Ga<sub>3</sub>Al<sub>5</sub>PAs<sub>7</sub> (space group R3m) was studied in r2SCAN, where its crystallographic density D<sub>x</sub> equals 4.148 g/cm3, its average nearest-neighbour interatomic distance equals 2.437 angstrom, its lattice constant a equals 3.993 angstrom, its length of lattice vector c equals 78.25 angstrom and its ⟨d⟩ from the Ga site to its 4 NNs equals 2.445 angstrom.
MnFe3Co2Ni2 (space group Amm2) (at 20 GPa) was studied in MACE-MPA-0 (machine-learned potential), where its mean atomic volume equals 10 A^3/atom.
Within PET-MAD-S 1.6 (machine-learned potential), Mg<sub>4</sub>ZnSe<sub>2</sub>Te<sub>3</sub> (space group Cm) is found to have a frequency of the lowest Γ-point optical mode (negative values denote imaginary frequencies) of 41.02 1/cm.
Within r2SCAN, Lu3PBi2 (space group P-3m1) is found to have a mean atomic volume of 27 A^3/atom.